Calculated properties

When CaCd2P2 (space group P-3m1) (+1% biaxial strain in the (0001) plane) is calculated with DFT (PBEsol), the energy relative to the unstrained structure is 1.704 meV per atom and the average in-plane stress (tensile positive) is 1.421 GPa.